DFT results

## HfAl$_{2}$O$_{5}$ [Cmcm]
r²SCAN results
remark: without LO-TO splitting
top zone-centre optical mode: 865 1/cm